Calculated properties

* InGaZnO4 in a low-density amorphous state at 4.75 g/cm³, nearest metal to an H on metal at an O vacancy holding one H (charge -1; with two electrons trapped on metals): LAK ΔSCF on r²SCAN geometries (remark: not checked against measurements; a learned potential made the glass; without the cell's charged background, about 0.2 eV higher per unit of positive charge; some sites may ionize in a larger cell; some sites aren't minima in HSE06; most sites are probably less stable than at charge +1) mean In 3d core-level binding-energy shift over 4 In sites (relative to the In mean in the defect-free film) 0.09 eV, lowest shift in In 3d core-electron binding energy (ΔCEBE) among 4 indium sites, measured from the indium mean in the defect-free film -0.40 eV, Eb(In 3d, highest of 4 In sites) − Eb(In 3d, defect-free film mean) 0.36 eV